Computed values

* hexagonal BaFe2H6 (barium iron hydride) (P6/mmm), (10-11)-oriented surface, slab thickness = 12.3 Å: GGA-PBEsol γ_surf 0.77 J m-2
* LaNiAu2 (Cmcm), (001) surface, 3.7 Å film: r2SCAN meta-GGA γ_surf 1.31 J m-2